Crystal  Space group  Method  Result  lab value
Cs2KP  Pmmn  HSE06  calculated Eg (direct) 1.36 eV  -
TiMnCl5  C2/m, No. 12  r²SCAN+U  calculated Eg (direct) 2.05 eV  -
rubidium lead trifluoride  R-3, No. 148  HSE06  calculated Eg (direct) 5.57 eV; ρ_calc 5.18 g/cm^3; E_hull (compound itself excluded from the hull) -26 meV/atom  -
TlAcS4  P4/nbm  HSE06  calculated Eg (direct) 2.56 eV  -
CdNa2O2  Iba2, No. 45  r²SCAN  calculated Eg (direct) 1.39 eV  -
strontium nitride iodide  R-3m, No. 166  PBE  calculated Eg (direct) 1.96 eV  -
TcMnF6  R-3, No. 148  r²SCAN+U  calculated Eg (direct) 2.72 eV  -
SrBeNBr  Cmce  HSE06  calculated Eg (direct) 3.17 eV  -
Sc2MgNa2S5  R3m, No. 160  HSE06  calculated Eg (direct) 3.05 eV  -
Na3AuSe2  R-3c  HSE06  calculated Eg (direct) 3.55 eV  -
BiLuBa2O6  Fm-3m, No. 225  HSE06  calculated Eg (direct) 3.45 eV  -
PtTl2I6  P21/c, No. 14  PBE  calculated Eg (direct) 0.82 eV  -
LiCsCl2  C2/c, No. 15  HSE06  calculated Eg (direct) 6.67 eV  -
Na2TiS3  C2/m  PBE  calculated Eg (direct) 1.24 eV  -
BiPbTe2Br  Pnma, No. 62  HSE06  calculated Eg (direct) 1.60 eV  -
CdCu2SiS4  I-42m, No. 121  HSE06  calculated Eg (direct) 2.36 eV  CdCu2SiS4 (orthorhombic, Pmn21): band gap = 2.45 eV
CsLa2I5  P4/mbm  HSE06+D3  calculated Eg (direct) 0.85 eV; ρ_calc 5.55 g/cm^3; E_hull (compound itself excluded from the hull) 59 meV/atom  -
VCuCl4  I-4, No. 82  PBE  calculated Eg (direct) 0.92 eV  -
TlHgF3  Pnma  HSE06  calculated Eg (direct) 2.51 eV  -
Ga2BaSiTe6  P1, No. 1  HSE06  calculated Eg (direct) 2.10 eV  -
AuRb2I  P-6m2, No. 187  PBE  calculated Eg (direct) 3.30 eV  -
ReTlF6  R-3m, No. 166  HSE06  calculated Eg (direct) 1.89 eV  -
Hf5Mg2O12  P-1, No. 2  HSE06  calculated Eg (direct) 6.33 eV  -
NbGaRa2O6  Fm-3m, No. 225  r²SCANh  calculated Eg (direct) 4.61 eV; ρ_calc 8.71 g/cm^3; E_hull (compound itself excluded from the hull) 42 meV/atom  -